Simulation summary

Task: estimate the DFT-PBEsol result for IrCu [Cmmm] (on the lattice of CoCu).
Answer: near-Fermi-level density of states (DOS, window half-width ≈ 0.2 eV) 0.856 states/eV per atom and average Fermi velocity 4.409 10⁵ m/s

Task: estimate the DFT-PBE result for hexagonal HfBe$_5$ [#191].
Answer: near-Fermi-level density of states (DOS, window half-width ≈ 0.2 eV) 0.227 states/eV per atom

Q: What does DFT-PBEsol give for Mo2BC [I-4m2] (+2% biaxial strain in the (001) plane)?
A: The near-Fermi-level density of states (DOS, window half-width ≈ 0.2 eV) is 0.473 states/eV per atom, the energy difference ΔE with respect to the unstrained lattice is 11.58 meV per atom and the average in-plane normal stress (+ tensile, − compressive) is 9.784 GPa.

Q: What does DFT-PBEsol give for FeIr3 [Pm-3m] (remark: not the ground state)?
A: The near-Fermi-level density of states (DOS, window half-width ≈ 0.2 eV) is 1.302 states/eV per atom, the average Fermi velocity is 3.087 10⁵ m/s, the spin polarization near the Fermi level is 29.75 % and the largest on-site spin moment is 2.738 μB.

Task: estimate the DFT-PBE result for TaCu [Cmmm] (on the lattice of TaAg).
Answer: near-Fermi-level density of states (DOS, window half-width ≈ 0.2 eV) 0.765 states/eV per atom and average Fermi velocity 5.133 10⁵ m/s

Task: estimate the DFT-r2SCAN result for tetragonal Nb$_2$CN [#123] (+1% equibiaxial strain in (001)).
Answer: near-Fermi-level density of states (DOS, window half-width ≈ 0.2 eV) 0.432 states/eV per atom, average Fermi velocity 8.142 10⁵ m/s and average in-plane normal stress (+ tensile, − compressive) 6.673 GPa

Task: estimate the rev-vdW-DF2 result for hexagonal VMoTe$_4$ [#187] (+0.75% equibiaxial strain in (0001)).
Answer: near-Fermi-level density of states (DOS, window half-width ≈ 0.2 eV) 0.300 states/eV per atom, spin polarization near the Fermi level -33.41 %, largest on-site spin moment 0.860 μB, energy difference ΔE with respect to the unstrained lattice 1.132 meV per atom and average in-plane normal stress (+ tensile, − compressive) 0.927 GPa

Q: What does DFT-PBEsol give for InGaSb2 [Pmmn] (at 4 GPa)?
A: The near-Fermi-level density of states (DOS, window half-width ≈ 0.2 eV) is 0.436 states/eV per atom.